crystal  system  functional  remark  IR band intensity per simulation cell (sum over both field directions parallel to the surface) [km/mol]
Si(100)-(2×1):H with one H bonded to each Si of every dimer  band of the Si-H stretch of SiH bonded to three Si (one mode per cell) at the reacting site after the step Si-H* + HfCp(NMe2)3 → Si-Hf(C5H5)(NMe2)2* + HNMe2, 1.2 nm² supercell  GGA-PBEsol  not checked against measurements; the product may have lower forms; rough, from few k-points  27